Calculated properties

## Mg5Sn3(CN2)2N6 (R-3m)
DFT-r2SCAN results
ion-clamped dielectric constant: 5.02
minimum optical phonon frequency at q = 0: 14 cm-1
frequency of the highest optical mode at the Γ point (LO–TO splitting included): 2300 cm-1

## monoclinic HfO2 (P21/c)
DFT-r2SCAN results
ion-clamped dielectric constant: 4.54
minimum optical phonon frequency at q = 0: 112 cm-1
frequency of the highest optical mode at the Γ point (LO–TO splitting included): 804 cm-1
mean wavenumber of the polar vibrational modes: 302 cm-1
lab value: HfO2 (phase not stated): electronic permittivity = 4 (from refractive index squared)

## hexagonal Rb₃MgTiBr₉ (P6₃22)
DFT-r2SCAN results
ion-clamped dielectric constant: 3.43
minimum optical phonon frequency at q = 0: -11 cm-1
frequency of the highest optical mode at the Γ point (LO–TO splitting included): 333 cm-1

## MgBeGeSiN4 (Pc)
DFT-r2SCAN results
ion-clamped dielectric constant: 4.51
minimum optical phonon frequency at q = 0: 196 cm-1
frequency of the highest optical mode at the Γ point (LO–TO splitting included): 989 cm-1

## hexagonal ScNb₃O₆ (P6₃22)
DFT-HSE06 results
ion-clamped dielectric constant: 8.74
minimum optical phonon frequency at q = 0: 85 cm-1
frequency of the highest optical mode at the Γ point (LO–TO splitting included): 742 cm-1

## monoclinic TlEr₂W₂O₈(AsO₄) (C2/c)
PBE0 results
ion-clamped dielectric constant: 2.78
minimum optical phonon frequency at q = 0: 10 cm-1
frequency of the highest optical mode at the Γ point (LO–TO splitting included): 1024 cm-1

## rhombohedral Mg₄Nb₂WO₁₂ (R3̄)
DFT-r2SCAN results
ion-clamped dielectric constant: 4.66
minimum optical phonon frequency at q = 0: 144 cm-1
frequency of the highest optical mode at the Γ point (LO–TO splitting included): 868 cm-1

## trigonal CrTiNbO₆ (P3)
PBEsol+U results
ion-clamped dielectric constant: 7.79
minimum optical phonon frequency at q = 0: 95 cm-1
frequency of the highest optical mode at the Γ point (LO–TO splitting included): 799 cm-1
static birefringence: 6.79
wavenumber of the lowest infrared-active vibration: 95 cm-1

## chalcopyrite CaGeN₂
DFT-r2SCAN results
ion-clamped dielectric constant: 5.20
minimum optical phonon frequency at q = 0: 145 cm-1
frequency of the highest optical mode at the Γ point (LO–TO splitting included): 812 cm-1

## NaAl(CN2)2 (C2/m)
B3LYP results
ion-clamped dielectric constant: 3.05
minimum optical phonon frequency at q = 0: 168 cm-1
frequency of the highest optical mode at the Γ point (LO–TO splitting included): 2298 cm-1

## monoclinic Cu₂SiF₈ (C2/m)
HSE06, on the structure from r2SCAN+U+rVV10 results
ion-clamped dielectric constant: 2.15

## orthorhombic FeTi₂NbO₈ (Amm2)
PBEsol+U, on the structure from r2SCAN+U results
ion-clamped dielectric constant: 7.64

## triclinic Cd₂ZnGaSi₂As₅S (P1)
HSEsol results
ion-clamped dielectric constant: 9.30
minimum optical phonon frequency at q = 0: 52 cm-1
frequency of the highest optical mode at the Γ point (LO–TO splitting included): 466 cm-1

## monoclinic Y₂Sn₃Te₆ (C2/m)
DFT-r2SCAN results
ion-clamped dielectric constant: 21.97

## rhombohedral CaMgSn₂S₄ (R3̄m)
DFT-r2SCAN results
ion-clamped dielectric constant: 8.25

## MgZnO2 (Pmc21)
DFT-r2SCAN results
ion-clamped dielectric constant: 3.39
minimum optical phonon frequency at q = 0: 99 cm-1
frequency of the highest optical mode at the Γ point (LO–TO splitting included): 671 cm-1
mean wavenumber of the polar vibrational modes: 421 cm-1

## orthorhombic calcium tungstate (Cmcm)
r2SCAN0 results
ion-clamped dielectric constant: 2.97
minimum optical phonon frequency at q = 0: 39 cm-1
frequency of the highest optical mode at the Γ point (LO–TO splitting included): 1006 cm-1
lab value: CaWO4 (scheelite, I41/a): electronic permittivity = 3.65 (in the basal plane)

## Zn2IBr5 (C2)
r2SCANh results
ion-clamped dielectric constant: 3.38
minimum optical phonon frequency at q = 0: 33 cm-1
frequency of the highest optical mode at the Γ point (LO–TO splitting included): 238 cm-1

## monoclinic Li₃La₅Ti₆Nb₂O₂₆ (P2)
DFT-r2SCAN results
ion-clamped dielectric constant: 5.02
minimum optical phonon frequency at q = 0: -35 cm-1
frequency of the highest optical mode at the Γ point (LO–TO splitting included): 917 cm-1

## orthorhombic aluminum titanate (Pnma)
DFT-r2SCAN results
ion-clamped dielectric constant: 3.77
minimum optical phonon frequency at q = 0: 115 cm-1
frequency of the highest optical mode at the Γ point (LO–TO splitting included): 989 cm-1

## orthorhombic gallium vanadate (P2₁2₁2₁)
DFT-r2SCAN results
ion-clamped dielectric constant: 3.03
minimum optical phonon frequency at q = 0: -19 cm-1
frequency of the highest optical mode at the Γ point (LO–TO splitting included): 1034 cm-1

## rucklidgeite (PbBi₂Te₄)
DFT-r2SCAN results
ion-clamped dielectric constant: 24.63

## monoclinic CsSbO₃ (C2/m)
PBE0 results
ion-clamped dielectric constant: 3.24
minimum optical phonon frequency at q = 0: 39 cm-1
frequency of the highest optical mode at the Γ point (LO–TO splitting included): 841 cm-1

## rhombohedral CuSiAsS (R3m)
r2SCANh results
ion-clamped dielectric constant: 9.14
minimum optical phonon frequency at q = 0: 79 cm-1
frequency of the highest optical mode at the Γ point (LO–TO splitting included): 594 cm-1

## cubic BAs (F-43m)
HSE06+D3 results
ion-clamped dielectric constant: 8.82
minimum optical phonon frequency at q = 0: 739 cm-1
frequency of the highest optical mode at the Γ point (LO–TO splitting included): 744 cm-1

## tetragonal Sr₄As₂O (I4/mmm)
r2SCANh results
ion-clamped dielectric constant: 6.39
minimum optical phonon frequency at q = 0: 54 cm-1
frequency of the highest optical mode at the Γ point (LO–TO splitting included): 400 cm-1

## rhombohedral Li₂BaSn₂Te₄ (R3̄m)
DFT-r2SCAN results
ion-clamped dielectric constant: 10.12

## rhombohedral Li₄LuSc₃C₂O₄ (R3m)
DFT-r2SCAN results
ion-clamped dielectric constant: 9.23
minimum optical phonon frequency at q = 0: 70 cm-1
frequency of the highest optical mode at the Γ point (LO–TO splitting included): 718 cm-1
wavenumber of the lowest infrared-active vibration: 70 cm-1
static birefringence: 4.24

## LiSrPO4 (P63)
DFT-r2SCAN results
ion-clamped dielectric constant: 2.61
minimum optical phonon frequency at q = 0: -55 cm-1
frequency of the highest optical mode at the Γ point (LO–TO splitting included): 1126 cm-1

## monoclinic TiTaO₃N (P2₁/c)
r2SCANh results
ion-clamped dielectric constant: 7.01
minimum optical phonon frequency at q = 0: 102 cm-1
frequency of the highest optical mode at the Γ point (LO–TO splitting included): 852 cm-1

## CaIn2O4 (Fd-3m)
r2SCANh results
ion-clamped dielectric constant: 3.54
minimum optical phonon frequency at q = 0: 96 cm-1
frequency of the highest optical mode at the Γ point (LO–TO splitting included): 609 cm-1

## Ba5In4Sb6 (Pmmn)
DFT-r2SCAN results
ion-clamped dielectric constant: 12.24